First-principles data

1. 4H-SiC in P6<sub>3</sub>mc, C<sub>Si</sub>–Ti<sub>Si</sub> complex, 4H polytype, charge 0, C1 symmetry, local vibrational mode: the 3rd highest of 5 found about its light atoms, in a phonon gap: r2SCAN (remark: the defect has a further local mode, which wasn't calculated) fraction of the mode's kinetic energy on one C atom 1.69 Å from the defect C atom 0.32, fraction of the mode's kinetic energy localized on the defect's C atom 0.14, fraction of the mode's kinetic energy on one C atom 1.63 Å from the defect C atom 0.10, fraction of the mode's kinetic energy on one C atom 1.70 Å from the defect C atom 0.09, squared amplitude of the normalized mass-weighted eigenvector on a C atom close to the defect 0.06, fraction of the mode's kinetic energy on one C atom 1.66 Å from the defect C atom 0.03
2. quartz (SiO<sub>2</sub>) in P3<sub>2</sub>21, N<sub>O</sub>–Na<sub>i</sub> complex, charge +1, C1 symmetry, local vibrational mode: the 2nd highest of 2, an asymmetric Si-N-Si stretch, in a phonon gap: r2SCAN fraction of the mode's kinetic energy localized on the defect's N atom 0.34, fractional contribution of a nearby oxygen atom to the kinetic energy of the mode (greater of 2 such contributions) 0.25, fractional contribution of a nearby oxygen atom to the kinetic energy of the mode (lesser of 2 such contributions) 0.12, kinetic energy fraction of the mode localized on a Si neighbor at 1.72 Å from the defect N 0.08, kinetic energy fraction of the mode localized on a Si neighbor at 1.73 Å from the defect N 0.05, vibration angle of the defect's N atom with respect to the c-axis 56 deg
3. α-GaN, Si<sub>Ga</sub>–N<sub>i</sub> complex, charge 0, Cs symmetry, local vibrational mode: the 8th highest of 11, in a phonon gap: r2SCAN fraction of the mode's kinetic energy localized on the defect's Si atom 0.04
4. diamond cubic Si in Fd-3m, B on Si's site next to N on Si's site, charge 0, C3v symmetry, local vibrational mode: the highest of 2, 2-fold degenerate: r2SCAN fraction of the mode's kinetic energy localized on the defect's B atom 0.78, largest single-atom fractional contribution to the mode kinetic energy among the 3 Si neighbors 2.03 Å away from the B of the defect 0.07, kinetic energy fraction of the mode localized on the 2nd largest contributor of the 3 Si neighbors at 2.03 Å from the defect B 0.07, kinetic energy fraction of the mode localised on the 3rd largest contributor of the 3 Si neighbours at 2.03 Å from the defect B 0.07
5. m-HfO<sub>2</sub>, C<sub>O</sub>–Zr<sub>Hf</sub> complex, charge +4, at a 3-fold site of O, C1 symmetry, local vibrational mode: the highest of 3, mainly a stretch of O-C: r2SCAN fraction of the mode's kinetic energy localized on the defect's C atom 0.61, normalized kinetic energy distribution (KED) weight in the mode for a neighboring O atom 1.30 Å away from the defect's C 0.32, normalized kinetic energy distribution (KED) weight in the mode for a neighboring O atom 1.32 Å away from the defect's C 0.07